compound; system; method; remark; d_C-H [Å]; r(C-C) [Å]; Δz above the uppermost heavy atom of the adsorbate-free surface [Å]
a-SiO2 (4.1 OH/nm²); "C atom (in a molecule with no bond to the surface; bonded to 3 H and C; one of 2 alike) of intact adsorbed 3-hexyne, surface coverage 0.69 nm⁻²"; r2SCAN+rVV10; "one small patch, and a learned potential made the glass; the surface is metastable, as it has a lower form"; 1.09; 1.53; -0.7